{"compound": "monoclinic Au3KS2", "space_group": "#12", "system": "+2.25% uniaxial strain along [001], other dimensions held", "method": "r2SCAN", "remark": "doubtful", "hole effective mass mh* harmonically averaged over directions [m_0]": 0.364}
{"compound": "monoclinic SnSi11", "space_group": "#8", "method": "RPBE", "remark": "doubtful: the gap is so narrow that the bands may be inverted", "hole effective mass mh* harmonically averaged over directions [m_0]": 0.250}
{"compound": "rhombohedral InBN2", "space_group": "#160", "method": "optB88-vdW", "hole effective mass mh* harmonically averaged over directions [m_0]": 0.316}
{"compound": "monoclinic AlGaInN3", "space_group": "#8", "method": "PBEsol", "remark": "doubtful", "hole effective mass mh* harmonically averaged over directions [m_0]": 0.395}
{"compound": "monoclinic InCu2ScO4", "space_group": "#12", "system": "-2% biaxial strain in the (001) plane", "method": "GLLB-SC", "remark": "doubtful", "hole effective mass mh* harmonically averaged over directions [m_0]": 2.834}
{"compound": "tetragonal ZrSi4GeN8", "space_group": "#82", "system": "+0.8% biaxial strain in the (001) plane", "method": "r2SCAN", "remark": "doubtful", "hole effective mass mh* harmonically averaged over directions [m_0]": 2.386}
{"compound": "YScGa4N6", "space_group": "Cm", "method": "PBE", "remark": "doubtful", "hole effective mass mh* harmonically averaged over directions [m_0]": 1.489}
{"compound": "Al2Ga3P5", "space_group": "R3m", "method": "PBEsol", "hole effective mass mh* harmonically averaged over directions [m_0]": 0.260}